Crystal & System & Theory & In-F Wiberg bond order (forming bond) \\
\hline
second transition state in the aqueous cleavage of the In-O bond of In(OH)2(H2O)-OGa(OH)2(H2O) (a cluster model of an oxide of In, Ga, Zn or Sn, such as IGZO or ITO) by HF2⁻ & 3 further explicit waters, etchant at 1 mol/L, a path on which the metal first binds the new group; at this point: In-F forms & ωB97M-V/SMD//B3LYP-D4 & 0.17 \\